* ordered Ga0.5Al0.5As0.5Sb0.5 (space group P3m1), at p = 1 GPa: DFT (PBEsol) volumetric strain -1.589 %
* Nb-W-Mo compound NbWMo (space group P3m1), at p = 6 GPa: r2SCAN meta-GGA volumetric strain -2.203 %